formula, system, method, remark, ¹⁷O QCC (C_Q) [MHz]
amorphous InGaZnO4, "O atom (bonded to 1 In and 3 Zn; 2.70 Å from the defect) at interstitial H (charge -1; as H on metal; nearest metals Zn at 1.7 Å, In at 1.9 Å, Zn at 2.6 Å, Zn at 3.4 Å and Ga at 3.4 Å)", LAK on r2SCAN geometries, such values missed their lab check; a learned potential made the glass; usually not the lowest form at this charge, 1.30
"amorphous multicomponent oxide with In, Ga and Zn cations in a mole ratio of 2:1:1", "O atom (bonded to 2 In and 2 Zn; 3.43 Å from the defect) at interstitial H (charge -1; as a hydroxyl; nearest metals Ga at 2.3 Å, Zn at 2.5 Å, In at 2.7 Å, In at 2.8 Å and Zn at 2.8 Å)", HSE06 on r2SCAN geometries, "such values missed their lab check; a learned potential made the glass; it may ionize in a larger cell; metals trap two of the electrons, and in HSE06 such forms are almost never as stable as charge +1; includes a lasting rearrangement of the glass", -3.48